Computed values

- WMoS2Se2 (Cm, no. 8), atomically thin sheet, 1-layer: PBE+D3(BJ) E_form -0.71 eV/atom
- Hf2V2CN3 (C2/m): DFT (LDA) (remark: doubtful: it includes the strain energy of another functional's geometry) E_form -1.65 eV/atom
- Sc2AlIn3N6 (Cm): DFT-r2SCAN E_form -0.89 eV/atom
- NbP (niobium phosphide) (I41md, no. 109): DFT-PBE (remark: doubtful: it includes the strain energy of another functional's geometry) E_form -1.01 eV/atom
- Y2Ga4ScAlN8 (P3m1, no. 156): DFT-PBE (remark: doubtful: it includes the strain energy of another functional's geometry) E_form -1.00 eV/atom
- Li8SeS3O16 (P1, no. 1): DFT-PBEsol E_form -1.86 eV/atom
- Hf5TiMo2N4 (C2, no. 5): optB88-vdW (remark: doubtful: it includes the strain energy of another functional's geometry) E_form -1.23 eV/atom
- In3Ga3P2Sb4 (Cm, no. 8): DFT-PBE E_form -0.15 eV/atom
- vacancy-ordered double perovskite cesium platinum iodide: DFT-PBEsol E_form -1.05 eV/atom
- Au2Cu2InSn3 (P3m1, no. 156): r2SCAN+D3(BJ)-ATM+SOC (remark: doubtful: it includes the strain energy of another functional's geometry) E_form -0.13 eV/atom
- ordered CaSe0.5Te0.5 (R3m, no. 160): MACE-MPA-0 (machine-learned potential) E_form -1.61 eV/atom
- SnPtS4 (C2/m, no. 12), atomically thin sheet, 1-layer: vdW-DF E_form -0.41 eV/atom
- In4As3N (Pm-3m, no. 221): DFT-PBEsol E_form 0.27 eV/atom
- PtNiGeSi (P4mm, no. 99): DFT (LDA) (remark: doubtful: it includes the strain energy of another functional's geometry) E_form -0.40 eV/atom
- Y2BNBr2 (Cm), sheet, 1 layer: PBE+D3(BJ) E_form -1.46 eV/atom
- RuNiSi (P-62m, no. 189): DFT (LDA) (remark: doubtful: it includes the strain energy of another functional's geometry) E_form -0.37 eV/atom
- HfSnGeSi3N8 (Pm): DFT-PBE (remark: doubtful) E_form -0.61 eV/atom
- ZrSi2N4 (I-42d, no. 122): DFT-PBEsol (remark: doubtful: it includes the strain energy of another functional's geometry) E_form -1.28 eV/atom
- CuAgIn2Se4 (I-4, no. 82): PET-OMAD-S (machine-learned potential) E_form -0.38 eV/atom
- CoRuCu2Al8 (I4/mmm, no. 139): PW91 (remark: doubtful: it includes the strain energy of another functional's geometry) E_form -0.27 eV/atom
- Ti3CN2 (P-3m1): PET-OMat-S (machine-learned potential) E_form -1.50 eV/atom
- Sc2InGaO6 (R3, no. 146): SevenNet-l3i5 (machine-learned potential) E_form -2.58 eV/atom
- PbSi3Ge2Sn2 (Fmm2, no. 42): PET-OMAD-S (machine-learned potential) E_form 0.16 eV/atom
- MgCdSnGeO6 (R3): DFT-r2SCAN (remark: doubtful: it includes the strain energy of another functional's geometry) E_form -1.97 eV/atom
- Bi3Sb (Cm, no. 8): PET-OMAD-S (machine-learned potential) E_form 0.00 eV/atom
- pyrochlore-type indium disilicate: DFT-PBE E_form -2.09 eV/atom
- Th2S3-type Ti2O3 (Pnma): MACE-MPA-0+D3(BJ) (machine-learned potential) E_form -3.05 eV/atom [observed: Ti2O3 (corundum, R-3c): formation enthalpy = -1537 kJ/mol]
- TaNiAl2 (I-4m2): PET-OMat-S (machine-learned potential) E_form -0.22 eV/atom
- rock-salt magnesium oxide: DFT-PBE E_form -2.69 eV/atom [observed: formation enthalpy = -601.7 kJ/mol, or -3.1181 eV/atom (298 K, coarse-crystalline)]
- CuInSe2 (copper indium diselenide) (P3m1, no. 156): PBE+D3(BJ) (remark: doubtful: it includes the strain energy of another functional's geometry) E_form -0.31 eV/atom [observed: CuInSe2 (I-42d): formation enthalpy = -200 kJ/mol]
- ordered Rb0.5K0.5Cl (P4/mmm, no. 123): DFT-PBE E_form -1.99 eV/atom
- AlIn2Ga5As8 (Cm, no. 8): MACE-MPA-0 (machine-learned potential) E_form -0.32 eV/atom